First-principles data

According to PBE0-D3(BJ)/SMD//B3LYP-D4, the aqueous cleavage of the Si-O bond of Si(OSiH3)(OH)F-OSiH3 (a cluster model of SiO2) by F⁻ with NH4⁺ (3 further explicit waters, etchant at 1 mol/L, its parts already together, associative path) (remark: this method missed its lab check) has a largest free energy barrier at 25 °C measured from the reactants or any preceding minimum of 68.9 kJ mol⁻¹ and a log₁₀(k_TST/s⁻¹) per bond (25 °C, [preassociated etchant] = 1 M) of 0.7.
At the PBE0-D3(BJ)/SMD//B3LYP-D4 level, the oxidation of the Ge–Si bond in Ge(SiH3)2(OH)-SiH3 (a cluster model of SiGe) by aqueous H2O2 in the presence of HCl (3 additional explicit waters, 1 M preassociated etchant, alternative (not the lowest) path, multistep oxidation) (remark: this method missed its lab check; ωB97M-V's barriers for Ge and SiGe are far above those from measured etch rates) shows a largest free energy barrier at 25 °C measured from the reactants or any preceding minimum of 81.5 kJ mol⁻¹.
At the PBE0-D3(BJ)/SMD//B3LYP-D4 level, SiF3–OSiH3 + H2O (aqueous Si–O cleavage, SiO2 cluster model) (1 further explicit water, in pure water, associative path) (remark: this method missed its lab check) shows a largest free energy barrier at 25 °C measured from the reactants or any preceding minimum of 52.2 kJ mol⁻¹ and a lg(k/s⁻¹) per bond from Eyring theory in pure H2O at 25 °C of 3.6.
According to r2SCAN-D4/SMD//B3LYP-D4, the oxidation reaction between aqueous ethaneperoxoic acid and the germanium-silicon bond of Ge(OSiH3)3-SiH3 (cluster representation of SiGe with its native oxide on top) (extra explicit H2O: 3, etchant: 1 mol/L, path: alternative to lowest found, mechanism: multistep oxidation) (remark: this method missed its lab check; ωB97M-V's barriers for Ge and SiGe are far above those from measured etch rates) has a largest free energy barrier at 25 °C measured from the reactants or any preceding minimum of 64.8 kJ mol⁻¹.
At the LC-ωPBE-D3(BJ)/SMD//B3LYP-D4 level, the oxidation of the Si–Ge bond in SiH2(OH)-GeH3 (a cluster model of SiGe) by aqueous H2O2 in the presence of HF (nonconcerted oxidation, 3 additional explicit H₂O, 1 M preformed etchant complex) (remark: this method missed its lab check; ωB97M-V's barriers for Ge and SiGe are far above those from measured etch rates) shows a largest free energy barrier at 25 °C measured from the reactants or any preceding minimum of 103.1 kJ mol⁻¹ and a log₁₀(k_TST/s⁻¹) per bond (25 °C, [preassociated etchant] = 1 M) of -5.3.
According to ωB97M-V/SMD//B3LYP-D4, the aqueous-phase Ge–Ge cleavage reaction of GeH2(GeH3)-GeH3 (a cluster model for Ge) with HF (1 further explicit water, etchant at 1 mol/L, direct path with no adduct) (remark: this method missed its lab check; ωB97M-V's barriers for Ge and SiGe are far above those from measured etch rates) has a largest free energy barrier at 25 °C measured from the reactants or any preceding minimum of 201.1 kJ mol⁻¹, a log10(k_Eyring/s⁻¹) per bond at 25 °C with 1 mol/L etchant of -22.4 and an Eyring log(k_2/M⁻¹ s⁻¹) per bond at 25 °C and infinite dilution of -22.4.
According to ωB97M-V/SMD//B3LYP-D4, the aqueous cleavage of the Si-Si bond of Si(OH)-Si at a corner of a ten-atom cage cut from silicon and capped with H, as on a (111) face (a cluster model of silicon) by HF with H3O⁺ (3 extra explicit H2O, [preassociated etchant] = 1 M, associative alternative to the lowest-energy path found) (remark: this method missed its lab check) has a largest free energy barrier at 25 °C measured from the reactants or any preceding minimum of 112.3 kJ mol⁻¹.
At the LC-ωPBE-D3(BJ)/SMD//B3LYP-D4 level, the aqueous cleavage of the Si-H bond of Si(CH3)3-H (a cluster model of hydrogen-rich SiC or SiCO) by F⁻ (3 further explicit waters, etchant at 1 mol/L, associative path) (remark: this method missed its lab check) shows a largest free energy barrier at 25 °C measured from the reactants or any preceding minimum of 115.6 kJ mol⁻¹ and a log10(k_Eyring/s⁻¹) per bond at 25 °C with 1 mol/L etchant of -7.5.
At the LC-ωPBE-D3(BJ)/SMD//B3LYP-D4 level, the wet chemical oxidation of the Ga-P bond in GaP (cluster model Ga(OH)2(H2O)-PH2) by aqueous H2O2 (no further explicit waters, etchant at 1 mol/L, an alternative to the lowest path found, multistep oxidation) (remark: this method missed its lab check; the metal has fewer neighbors than in many solids, so may react far more easily than its film; the metal may hold too few waters; ωB97M-V's barriers on metals are below measured ones) shows a largest free energy barrier at 25 °C measured from the reactants or any preceding minimum of 117.0 kJ mol⁻¹.
At the LC-ωPBE-D3(BJ)/SMD//B3LYP-D4 level, the aqueous oxidation of the Si-As bond of SiH2(OH)-AsH2 (a cluster model of arsenic-doped silicon) by H2O2 with HF (3 additional explicit waters, 1 M preassociated etchant, alternative (not the lowest) path, multistep oxidation) (remark: this method missed its lab check) shows a largest free energy barrier at 25 °C measured from the reactants or any preceding minimum of 101.1 kJ mol⁻¹.
At the LC-ωPBE-D3(BJ)/SMD//B3LYP-D4 level, the Ge(GeH3)(SiH3)2-H + CH3CO3H reaction in water (Ge-H bond oxidation, SiGe cluster model) (3 extra explicit waters, c(etchant) = 1 mol/L, oxidation in one step) (remark: this method missed its lab check; B3LYP-D4 and ωB97M-V disagree, so the saddle may be misplaced; ωB97M-V's barriers for Ge and SiGe are far above those from measured etch rates) shows a largest free energy barrier at 25 °C measured from the reactants or any preceding minimum of 137.3 kJ mol⁻¹ and a log10(k_Eyring/s⁻¹) per bond at 25 °C with 1 mol/L etchant of -11.3.
According to PBE0-D3(BJ)/SMD//B3LYP-D4, aqueous hydrolysis of the silicon–nitrogen bond by H2O in silicon nitride modeled as the SiF3-N(SiH3)2 cluster (in neat water with 6 additional explicit waters, associative route) (remark: this method missed its lab check; the vibrations don't confirm a saddle; ωB97M-V's Si-N barriers are far below those from measured etch rates) has a largest free energy barrier at 25 °C measured from the reactants or any preceding minimum of 38.6 kJ mol⁻¹ and a lg(k/s⁻¹) per bond from Eyring theory in pure H2O at 25 °C of 6.0.